{"formula": "rhombohedral Ba2Ni2Si", "sg": "R-3m", "xc": "r2SCAN+rVV10", "hyperbolic bandwidth [eV]": 0.00, "avg. Im ε_inter for λ from 800 to 2500 nm": 19}
{"formula": "Zr", "sg": "Ibam", "xc": "r2SCAN meta-GGA", "hyperbolic bandwidth [eV]": 0.00, "avg. Im ε_inter for λ from 800 to 2500 nm": 44}
{"formula": "monoclinic Ni3Pt2Al4", "sg": "C2/m", "xc": "r2SCAN meta-GGA", "hyperbolic bandwidth [eV]": 0.00, "avg. Im ε_inter for λ from 800 to 2500 nm": 30}
{"formula": "YbRhIn", "sg": "Pnma", "xc": "r2SCAN meta-GGA", "hyperbolic bandwidth [eV]": 0.00, "avg. Im ε_inter for λ from 800 to 2500 nm": 46}